Computed values

At the r2SCAN, under hydrostatic pressure level, KTaMo2O9 (Cm) shows a bulk modulus B under hydrostatic conditions of 80 GPa.
According to r2SCAN+rVV10, under hydrostatic pressure, YBr3 (R-3) has a bulk modulus B under hydrostatic conditions of 12 GPa.